beta-Ga2O3 [C2/m], Al on Ga's site next to Be on Ga's site, charge 0, spin 1/2, on the Ga site with 4 O at a mean 1.84 Å and the Ga site with 6 O at a mean 2.00 Å, about C1 symmetry, nucleus: Ga with 6 O at 1.94 to 2.09 Å, 4.2 Å from the atom with the most spin
functional: r2SCAN on HSE06 geometries
⁶⁹Ga quadrupolar coupling constant CQ: 9.14 MHz
local spin population from Voronoi analysis: 0.000 electrons

wurtzite gallium nitride [P6_3mc], Ca_{Ga}–Si_{Ga}, charge +1, spin 1/2, about C1 symmetry, nucleus: Ga with 4 N at 1.92 to 1.98 Å, 1.98 Å from the atom with the most spin
functional: r2SCAN on HSE06 geometries
⁶⁹Ga quadrupolar coupling constant CQ: 21.5 MHz
local spin population from Voronoi analysis: -0.006 electrons